As3 Cd4 K1 in R3̄m, Se atom occupying an As lattice site (8-fold site), 1 out of 12; r2SCAN; lattice constant a: 4.525 Å; lattice constant c: 36.15 Å; mean distance from the doped site to its 8 nearest neighbours: 3.034 Å; change in volume per atom: 1.051 %